bare Cu(111) was studied in r²SCAN+rVV10, where its work function φ equals 4.93 eV. Within LAK + Boltzmann transport with a constant mean free path, hexagonal zirconium aluminum carbide Zr₃Al₃C₅ (space group #194) (crystal structure from r2SCAN) (remark: not checked against measurements) is found to have a transverse ordinary magnetoresistance Δρ/ρ_0 (three-axis mean, B × mean free path = 100 T·nm) of 0.77 %, a transverse ordinary magnetoresistance Δρ/ρ_0 (three-axis mean, B × mean free path = 1000 T·nm) of 46 %, a longitudinal orbital magnetoresistance Δρ/ρ at Bℓ = 100 T nm, averaged over three axes of 0.020 % and a longitudinal orbital magnetoresistance Δρ/ρ at Bℓ = 1000 T nm, averaged over three axes of 0.83 %. Within r²SCAN+rVV10, the reaction Hf(NMe2)4 → C8H23HfN4* + H* (by C-H scission; Hf(NMe2)4 = tetrakis(dimethylamido)hafnium) at a full inhibitor layer of 2,2,6,6-tetramethyl-3,5-heptanedione (enol) (bound by Hthd → C11H19O2* + ½ H2; 1.3 per nm²) on bare W(110) surface (1.48 nm² supercell) is found to have a C–H distance between the reacting atoms in the transition state of 1.83 Å, a H–W distance between the reacting atoms in the transition state of 1.87 Å and a C–W distance between the reacting atoms in the transition state of 2.92 Å. Within LAK on r²SCAN geometries, a Zn atom (bonded to 4 O; 3.85 Å from the defect) at interstitial H (charge -1; as a hydroxyl; nearest metals Zn at 2.3 Å, Zn at 2.3 Å, Zn at 2.4 Å, Zn at 2.5 Å and Zn at 2.7 Å) in a-In-Zn-O (cation ratio In:Zn = 1:3) (remark: such values missed their lab check; a learned potential made the glass; it may ionize in a larger cell; metals trap two of the electrons, and in HSE06 such forms are almost never as stable as charge +1; includes a lasting rearrangement of the glass) is found to have a ⁶⁷Zn NQCC (C_Q) of 18.5 MHz. Cl segregated at the Σ3 (111)[11̄0] symmetric tilt grain boundary in fcc Rh (area per solute atom of 0.75 nm²) was studied in RPBE (remark: only its sign in r2SCAN was checked against measurements), where its Rice-Wang change in work of separation per solute atom, solute left in its as-cleaved position (negative if embrittling) equals -3.59 eV. Within r²SCAN with HSE06 band edges, Moᵢ in B-Nb₂O₅ (space group #15) (remark: a lower state may be missing; a further charge may be stable) is found to have a highest stable defect charge state of 6 e and a lower limit of the stable charge states of 0.00 e. tetragonal Zr₂Ga intermetallic (space group #140) (crystal structure from r2SCAN) was studied in r²SCAN + SOC, where its product of bulk resistivity and electron mean free path for current along a, with constant mean free path equals 14.9 ×10⁻¹⁶ Ω m², its product of bulk resistivity and electron mean free path for current along c, with constant mean free path equals 9.22 ×10⁻¹⁶ Ω m² and its resistivity × mean free path (constant MFP, based on direction-averaged conductivity) equals 12.4 ×10⁻¹⁶ Ω m². the reaction HfFCl₂(g) → HfFCl(g) + Cl(g) was studied in B2GP-PLYP-D3(BJ)//ωB97X-D3(BJ) (remark: not checked against measurements), where its bond dissociation energy at 0 K equals 5.20 eV. Within B3LYP-D4/C-PCM, the third intermediate in the aqueous cleavage of the Ge-Ge bond of GeF3-GeH3 (a cluster model of germanium) by HF2⁻ (3 further explicit waters, etchant at 1 mol/L, associative path; at this point: with the bond broken and a new group on the center) is found to have a length of the Ge–Ge bond to the leaving group of 4.411 Å. the 180° domain boundary on (112̄0) in wurtzite AlN (armchair 180° wall, a-lattice strained biaxially by +1%, ⊥ P_s) was studied in r²SCAN+rVV10 (remark: not checked against measurements; small changes of the gap are unreliable), where its computed band gap E_g (of a single domain, on the supercell's k-mesh) equals 4.68 eV, its computed band gap E_g (with the walls, on the supercell's k-mesh) equals 4.55 eV, its valence band edge relative to the single-domain value equals 0.10 eV and its CBO relative to a single domain equals -0.03 eV. gas-phase negative ion formation via e⁻ + SbHF₂ → SbF₂⁻ + H was studied in PBE0-D3(BJ)//ωB97X-D3(BJ) (remark: not checked against measurements), where its thermochemical threshold at 0 K equals 1.26 eV. Within harmonic transition-state theory on RPBE//rev-vdW-DF2, the reaction Ti(N(CH3)2)4* → Ti(N(CH3)2)3* + N(CH3)2* on Si-terminated C49-TiSi2(021) (axes a < c < b) is found to have a common logarithm of the rate constant of the back reaction in s⁻¹ per site, at 300 °C and unit coverages of 0.7 and a log₁₀ of the surface reaction probability per collision from the gas phase at 300 °C of -20.7. the aqueous reaction between SiF₃(OSi(OSiH₃)₃) and H₂O yielding SiF₃(OH) plus Si(OH)(OSiH₃)₃ (in pure water, 1 M undissociated molecules, continuum solvation only) was studied in ωB97M-V/C-PCM//B3LYP-D4 (remark: checked against only a few measurements), where its Δ_rG(25 °C) equals -4.5 kJ/mol. A surface N atom (bonded to Ta, and to 2 Si of the adsorbate; 1.3 Å above the adsorbate-free surface's top heavy atom) beside reacted trisilylamine (split into SiH2 (on N and Ta), 3 × H (on Ta) and H4NSi2 (on N and Ta)) on distorted, bare (100) slab of cubic TaN (coverage 0.65 × 10¹⁴ cm⁻²) was studied in r²SCAN ΔSCF on r²SCAN+rVV10 geometries (remark: its lab check passed, but had no case like this; the thin slab distorts; the surface is metastable, as it has a lower form; the slab is probably too thin, so it may be 0.4 eV off; other products may be lower), where its Fermi-referenced N 1s XPS binding energy calibrated to a single measured peak equals 396.67 eV, its binding energy offset of the nitrogen 1s photoemission peak from the substrate's own peak equals -1.75 eV, its N 1s core-level shift excluding final-state screening, relative to the same line of the substrate equals -2.33 eV and its ΔBE_final(N 1s) vs. substrate peak equals 0.58 eV. Within ωB97M-V without VV10//ωB97X-D3(BJ), gaseous TaI (name: tantalum monoiodide) (remark: a ground state's spin is unsure) is found to have a μ_tot of 3.03 D. Within RPBE//rev-vdW-DF2, the loss of one H atom from adsorbed HCO to the Ru(0001) surface, leaving CO* and H* (remark: not checked against measurements) is found to have a ΔE_r (each adsorbed species calculated separately) of -1.28 eV.